{"formula": "CuZnHgBS4", "sg": "I-4", "xc": "LDA", "remark": "doubtful: the cell and its end members may not have kept one structure", "energy of mixing from CuHg2BS4 and CuZn2BS4 in the I-4 structure [meV/atom]": -11.96}